Task: estimate the a calculation of masses (PBEsol's bands fitted to HSE06's, without spin-orbit coupling) result for strontium magnesium antimonide (SrMg2Sb2) (space group No. 164).
Answer: assured density-of-states mass of the electrons in HSE06 1.06 mₑ